Computed values

- clean, distorted cubic TaN(100) surface, surface Ta atom (bonded to 5 N, and to O of the adsorbate; 0.6 Å below the adsorbate-free surface's top heavy atom) beside intact adsorbed AlMe2(OiPr), coverage 0.65 × 10¹⁴ cm⁻²: PBEsol ΔSCF on r2SCAN+rVV10 geometries (remark: its lab check passed, but had no case like this; the thin slab distorts; the surface is metastable, as it has a lower form; the slab is probably too thin, so it may be 0.4 eV off) E<sub>B</sub>(Ta 4f7/2) − E<sub>B</sub>(substrate Ta 4f7/2) -0.07 eV